Computed values

Compound, Space group, Case, Method, Remark, Surface energy σ [J m-2]
ZnSc₃O, "Pm3̄m, no. 221", (211) face, r2SCAN meta-GGA, -, 1.65
perovskite HfCdO₃, -, (010) face, r2SCAN meta-GGA, -, 1.27
CuAu-I ordered InGaAs2, P-4m2, (001) surface, r2SCAN+rVV10, -, 0.90
HfPb₂F₈, "C2/m, no. 12", (201) face, r2SCAN meta-GGA, -, 0.25
ZnNd₂Sb₄, "P4̄m2, no. 115", (111) face, r2SCAN+rVV10, -, 0.85
SnTl₆Br₈, "Fm3̄m, no. 225", (100) face, r2SCAN+rVV10, -, 0.16
Zr₄BiTe₃, "P6̄m2, no. 187", (112̄2) face, r2SCAN+D4, -, 1.18
Fe₄SrBaO₈, "P3̄1m, no. 162", (101̄3) face, r2SCAN+U, may be polar, 1.13
Ru3Rh, P63/mmc, (0001) surface, r2SCAN meta-GGA, -, 2.68
Pd₃S₄, "Fd3̄m, no. 227", (331) face, r2SCAN meta-GGA, -, 0.73
CrV₆Si, "Pm3̄, no. 200", (201) face, r2SCAN meta-GGA, -, 2.78
La₂NBr₂, "R3̄m, no. 166", (101̄4) face, r2SCAN+rVV10, -, 0.26
Ni₃O₅B, "Pbam, no. 55", (001) face, r2SCAN meta-GGA, -, 1.36
FeHf₅Sb₂, "I4/mcm, no. 140", (210) face, r2SCAN meta-GGA, -, 1.50
YIn3N4, Cm, (010) surface, r2SCAN meta-GGA, -, 1.36
Ca2Zn5Si, Cmcm, (132) surface, r2SCAN meta-GGA, -, 0.92